Stillinger-Weber (force field) gives 15R-ZnS in R3m (-1.5% uniaxial strain along [1-100]) an energy difference ΔE with respect to the unstrained lattice of 0.932 meV atom⁻¹ and a stress along the uniaxial loading direction (positive for tension) of -1.042 GPa.

GFN1-xTB (tight binding) predicts that tetragonal ordered In0.5Ga0.25Al0.25N in P-42m (-3% biaxial strain in the (001) plane) has an energy difference ΔE with respect to the unstrained lattice of 9.412 meV atom⁻¹ and an average in-plane normal stress (+ tensile, − compressive) of -3.554 GPa.

PBEsol predicts that MgZn2S3 in I-4m2 (+0.75% shear strain between [001] and [110]) has an energy difference ΔE with respect to the unstrained lattice of 0.126 meV atom⁻¹ and a stress in shear of 0.266 GPa.

PBEsol predicts that orthorhombic ordered Cd0.4Hg0.6S0.6Se0.4 in Imm2 (+2.4% biaxial strain in the (001) plane, other dimensions held) (remark: doubtful: two programs disagree under PBEsol) has an energy difference ΔE with respect to the unstrained lattice of 10.75 meV atom⁻¹.

r2SCAN gives orthorhombic indium monosulfide in Pnnm (-4.5% biaxial strain in the (010) plane, other dimensions held) an energy difference ΔE with respect to the unstrained lattice of 23.18 meV atom⁻¹ and an average in-plane normal stress (+ tensile, − compressive) of -3.702 GPa.

vdW-DF3-opt2 gives trigonal CaScCu2Pb2 in P-3m1 (+1% biaxial strain in the (0001) plane) (remark: doubtful) an energy difference ΔE with respect to the unstrained lattice of 1.718 meV atom⁻¹.

PET-OMAD-S (machine-learned potential) predicts that tetragonal Zr2As in I4/mmm (-1% uniaxial strain along [001]) has an energy difference ΔE with respect to the unstrained lattice of 1.165 meV atom⁻¹ and a stress along the uniaxial loading direction (positive for tension) of -2.038 GPa.

r2SCAN+D3(BJ) predicts that 1T-hafnium diselenide (-1.5% uniaxial strain along [11-20]) has an energy difference ΔE with respect to the unstrained lattice of 2.267 meV atom⁻¹ and a stress along the uniaxial loading direction (positive for tension) of -1.890 GPa.